Simulation summary

O3-NaTiS2 (R-3m), (11-20) surface, 13.9 Å film
functional: BEEF-vdW
calculated E_gap: 0.00 eV

NbNi2 (I4/mmm)
functional: PBEsol
average DOS within approximately ±0.2 eV of the Fermi level: 0.584 states/eV per atom
mean Fermi velocity ⟨v_F⟩: 3.404 10⁵ m/s
Voigt–Reuss–Hill shear modulus: 67.12 GPa
VRH Young's modulus: 182.9 GPa
c11: 264.1 GPa
c12: 230.5 GPa

Zr4NiZn3 (P4/mmm), Cd substituting for Zn (site 2 of 2), 1 in 12
functional: r2SCAN+SOC
remark: doubtful: it includes the strain energy of another functional's geometry
substitutional energy: 0.65 eV

YNi2Sb2 (P4/nmm)
functional: LDA
average DOS within approximately ±0.2 eV of the Fermi level: 0.427 states/eV per atom

BaPt2As2 (I4/mmm), neutral V_Ba center, 25-atom supercell, referenced to the pure elements
functional: PBEsol
E_form: 4.19 eV

Sc3Ni2Ga (P4/mmm)
functional: PET-OMat-S (machine-learned potential)
c44: 53.16 GPa
Voigt-Reuss-Hill Poisson ratio ν_VRH: 0.296
polycrystalline longitudinal elastic wave velocity v_l: 5.432 km s⁻¹
polycrystalline shear wave velocity: 2.923 km s⁻¹
elastic Debye temperature θ_D: 378.5 K

MnGa2O4 (I-4), neutral V_Mn center, 35-atom supercell
functional: r2SCAN
calculated max. energy gap near E_F: 0.753 eV
calculated gap between the highest occupied and lowest unoccupied levels: 0.355 eV

Cr2Rh2C (R-3m), (10-11) surface, 7.0 Å film
functional: PBEsol
total magnetic moment per atom: 0.12 μB/atom

ordered HfS0.5Se1.5 (Pmn2_1), ultrathin sheet, 3 layers thick
functional: rVV10
cleaving energy: 0.38 J/m^2

Ag4Cu (I4/mmm), neutral Cu-on-Ag antisite (next to 8 Ag and 4 Cu), 25-atom cell
functional: HSE06
average DOS within approximately ±0.4 eV of the Fermi level: 0.224 states/eV per atom

NaIO3(100) (Pnma), t_film = 6.4 Å
functional: HSEsol
calculated E_gap: 5.15 eV

Ti8CN4 (P-4m2)
functional: HISS
average DOS within approximately ±0.4 eV of the Fermi level: 0.366 states/eV per atom

Lu2SnCl2 (P-3m1), ultrathin sheet, 1 ML
functional: GAM
work function φ: 3.58 eV

Pd2P (Fm-3m), Pt substituting for Pd, 1 in 16
functional: HSE06
substitutional energy: 0.06 eV

YAlNb2O8 (C2)
functional: SevenNet-0 (machine-learned potential)
elastic Debye temperature θ_D: 500.6 K

Cd3HgZn2Te6 (P3m1)
functional: PET-OMat-S (machine-learned potential)
Voigt–Reuss–Hill shear modulus: 14.91 GPa
VRH Young's modulus: 39.32 GPa
c11: 58.81 GPa
c12: 25.73 GPa
c13: 22.46 GPa
c33: 66.34 GPa

Pt2Al3 (P-3m1), Li substituting for Pt, 1 in 12
functional: HSE06
average DOS within approximately ±0.4 eV of the Fermi level: 0.169 states/eV per atom

CsCl-type TiRu, Nb_Ti center, on 1 of 16 sublattice sites
functional: PBEsol
remark: doubtful
substitutional energy: 0.97 eV

NiGeO3 (R-3)
functional: PBEsol
remark: without LO-TO splitting
highest optical phonon frequency at Γ: 648 cm⁻¹

Pt3AgCu8 (Pmmm), Zn substituting for Pt (next to 12 Cu), 1 in 12
functional: PET-OMat-S (machine-learned potential)
substitutional energy: 0.14 eV

Mg2CdHgSe4(11-20) (P3m1), t_film = 10.7 Å
functional: r2SCAN+SOC
remark: doubtful: it includes the strain energy of another functional's geometry
surface energy: 0.36 J/m^2

V2PdAuNi8 (P-4m2)
functional: PET-OMat-S (machine-learned potential)
energy relative to the composition-weighted average of VPdNi4 and VAuNi4 in their F-43m forms: -2.399 meV per atom

La6Co2N (C2/m), (110) surface, 3.7 Å film
functional: PBEsol
surface energy: 0.79 J/m^2

NaHS (Pmc21)
functional: r2SCAN
photon energy at which the absorption coefficient reaches 10 μm⁻¹: 5.676 eV
reflectance at 589 nm: 6.708 %
RI at 589 nm: 1.699
extinction coefficient at 589 nm: 0.000
RI at 193 nm: 2.199
extinction coefficient at 193 nm: 0.609

Cu3Au-type MnPt3, Nb_Pt center, on 1 of 24 sublattice sites
functional: HSE06
remark: doubtful
net μ_spin per cell: 39.15 μ_B

IrAl3 (P42/mnm), (100) surface, 6.5 Å film
functional: PBEsol
average DOS within approximately ±0.2 eV of the Fermi level: 0.445 states/eV per atom

Cs2OsO2Cl4(100) (I4/mmm), t_film = 3.6 Å
functional: PBEsol
electron affinity χ: 3.94 eV

La2CuAl3 (P63/mmc)
functional: SG4
average DOS within approximately ±0.4 eV of the Fermi level: 0.564 states/eV per atom

Pb6Te3Se2S (Pmm2)
functional: GAM
remark: doubtful: the cells may differ in a second way, such as a distortion that only some of them made, so their differences needn't come from the stated change
cell volume per atom: 36.3 Å^3/atom

Cu3Sn (P6_3/mmc), Ge_Cu center, on 1 of 18 sublattice sites
functional: r2SCAN+SOC
remark: doubtful: it includes the strain energy of another functional's geometry
substitutional energy: 1.16 eV

Sr3Mg2Au4Ga2 (P-3m1), neutral V_Sr center (next to 6 Au, 3 Ga and 3 Mg), 44-atom supercell, referenced to the pure elements
functional: PBEsol
E_form: 2.32 eV

NiSn4(100) (P4/nbm), t_film = 12.5 Å
functional: HSE03
remark: doubtful: it includes the strain energy of another functional's geometry
surface energy: 0.65 J/m^2